NbW2Mo9 (Immm) (+1.5% biaxial strain in the (010) plane, other dimensions held) was studied in AM05, where its theoretical VBM–CBM gap equals 0.0 eV.
rhombohedral MoSTe (#160) (+2% biaxial strain in the (0001) plane, other dimensions held) was studied in r2SCAN+D3(BJ), where its mean nearest-neighbour (NN) spacing equals 2.536 Å, its minimum first-shell distance around Mo equals 2.444 Å and its first-shell Mo bond distance (max.) equals 2.719 Å.
orthorhombic ClCs$_{2}$I$_{3}$Mg (#71) was studied in HLE17 (remark: doubtful), where its hole conductivity effective mass (directional harmonic mean) equals 6.374 m_e.
Within G0W0+BSE, AlCl2I (C2/m) (on the lattice of GaCl2I) is found to have a binding energy E$_{b}$ of the lowest-energy direct exciton of 1.418 eV, an E$_{X}$ (lowest bright state) of 4.991 eV and a refractive index n at 589 nm with electron-hole interaction of 1.759.